reaction Ru(C2H5)Cp(CO)2* + H* → Ru(C2H5)(CO)2* + CpH* on Ru(10-11) by harmonic transition-state theory on r2SCAN+rVV10//rev-vdW-DF2 (remark: the same calculation in rev-vdW-DF2 missed its lab check on barriers; the saddle is only one stage's, and another may be higher; DFT didn't follow the whole path) → log10(k_f/s⁻¹) at 200 °C, per site at unit coverages 3.5, log10(k_f/s⁻¹) at 300 °C, per site at unit coverages 5.2, log10(k_f/s⁻¹) at 400 °C, per site at unit coverages 6.5, log10 of the reverse reaction rate per site in s⁻¹ at unit coverages and 300 °C -3.5
(CH3)3CNH2(ads) → (CH3)3CNH(ads) + H(ads) on Mo(110) at an O precoverage of 10.7 nm⁻², periodic surface cell of 1.12 square nanometres by harmonic transition-state theory on RPBE//rev-vdW-DF2 (remark: the layer has a lower arrangement that the search missed; the barrier may be too high, as the path starts above the reactants' lowest state; the layer rearranges into a higher form than its reference, and a lower one may exist; may be too fast, as any rise to the separated fragments isn't counted) → 200 °C forward rate constant, log10(k/s⁻¹) -2.5, 300 °C forward rate constant, log10(k/s⁻¹) 0.2, 400 °C forward rate constant, log10(k/s⁻¹) 2.1
H2O2(ads) → OOH(ads) + H(ads) on Ir(111) at a Cl precoverage of 7.8 nm⁻², periodic surface cell of 1.03 square nanometres by harmonic transition-state theory on RPBE//rev-vdW-DF2 (remark: the layer rearranges into a higher form than its reference, and a lower one may exist; the search may have missed a lower arrangement of the layer; may be too fast, as any rise to the separated fragments isn't counted; a reactant or product has no intact minimum; the reactant is unbound in this method, so this means little) → 200 °C forward rate constant, log10(k/s⁻¹) 3.1, 300 °C forward rate constant, log10(k/s⁻¹) 4.9, 400 °C forward rate constant, log10(k/s⁻¹) 6.1
elementary step Rh(CH2CHCH2)(CO)2* → Rh(CO)2* + CH2CHCH2* over Rh(111) in the presence of 7.9 preadsorbed CO species per nm², periodic surface cell of 1.01 square nanometres by harmonic transition-state theory on r2SCAN+rVV10//rev-vdW-DF2 (remark: the same calculation in rev-vdW-DF2 missed its lab check on clean surfaces' barriers; the barrier may be too high, as the path starts above the reactants' lowest state; the energy of spin polarization is rev-vdW-DF2's; the layer rearranges into a higher form than its reference, and a lower one may exist; a lower path may have been missed; the slab's lower magnetic state isn't used; may be too fast, as any rise to the separated fragments isn't counted) → 200 °C forward rate constant, log10(k/s⁻¹) -11.5, 300 °C forward rate constant, log10(k/s⁻¹) -6.7, 400 °C forward rate constant, log10(k/s⁻¹) -3.3, log10 of the reactive uptake coefficient at 300 °C, excluding site blocking by the layer -2.6
NH3(ads) → NH2(ads) + H(ads) on Ti5Si3(0001) with mixed Si/Ti termination by harmonic transition-state theory on optB88-vdW//rev-vdW-DF2 (remark: the same calculation in rev-vdW-DF2 missed its lab check on barriers; the program warned about an electronic state) → 200 °C forward rate constant, log10(k/s⁻¹) 6.6, 300 °C forward rate constant, log10(k/s⁻¹) 7.6, 400 °C forward rate constant, log10(k/s⁻¹) 8.4, log10 of the reverse reaction rate per site in s⁻¹ at unit coverages and 300 °C -7.5, log₁₀ of the surface reaction probability per collision from the gas phase at 300 °C 0.0
the reaction MoH2Cp2* → MoH2(Cp)* + (Cp)* on Si-terminated tetragonal MoSi2(112) precovered with 3.6 N(CH3)2 per nm², 1.65 nm² cell by harmonic transition-state theory on r2SCAN+rVV10//rev-vdW-DF2 (remark: the same calculation in rev-vdW-DF2 missed its lab check on clean surfaces' barriers; a lower path may have been missed; DFT didn't follow the whole path; may be too fast, as any rise to the separated fragments isn't counted) → 200 °C forward rate constant, log10(k/s⁻¹) -4.7, 300 °C forward rate constant, log10(k/s⁻¹) -1.5, 400 °C forward rate constant, log10(k/s⁻¹) 0.8, log10 of the reactive uptake coefficient at 300 °C, excluding site blocking by the layer -13.7